crystal, space group, case, functional, theoretical smallest valence-to-conduction band gap at the same k-point [eV]
Na2TlPS4, I-42m, "(100) surface, 14.1 Å film", hybrid DFT (HSE06), 3.334